DFT results

According to HISS, substitutional phosphorus on the silicon site in disilicon dinitride oxide (Cmc21) (net spin moment: 0 μB for charge -1, 1 μB for charge -2) (remark: it has rearranged away from the named sites; one charge is never the lowest (negative U); such values missed their lab check) has a vertical photoionization energy (electron release from charge -2) of 3.22 eV and a vertical emission energy if radiative (hole capture at charge -2) of 4.21 eV. According to hybrid DFT (HSE06), substitutional vanadium on the lanthanum site in hexagonal lanthanum sesquioxide (P-3m1) (net spin moment: 1 μB for charge +3, 0 μB for charge +2) (remark: the host also self-traps holes; such energies were too low in their lab check) has a vertical photoionization energy (hole release from charge +3) of 1.66 eV. According to HISS, a complex of substitutional nitrogen on the oxygen site and substitutional magnesium on the zinc site in indium gallium zinc oxide (P2/m) (ordered cations, at the O site with nearest neighbours 2 Ga + 2 Zn (d_avg = 2.03 Å), spin moment 1 μB in the 0 charge state and 0 μB in the -1 charge state) (remark: the pair isn't bound at some charges; such values missed their lab check) has a vertical photoionization energy (electron release from charge -1) of 2.66 eV and a vertical emission energy if radiative (hole capture at charge -1) of 1.38 eV. According to DD-r2SCAN, substitutional iron on the titanium site in anatase titanium(IV) oxide (I41/amd) (net spin moment: 5 μB for charge -1, 4 μB for charge -2) (remark: such values missed their lab check) has a vertical photoionization energy (electron release from charge -2) of 0.70 eV.